Simulation summary

We ran PBEsol on grain boundary diffusion of Ru along the Σ5 (310)[001] symmetric tilt grain boundary in fcc Cu (remark: the same calculation in r2SCAN missed its lab check) and found that its segregation energy from the Cu lattice interior, most stable bulk site as reference (negative = stable segregation) is -0.24 eV.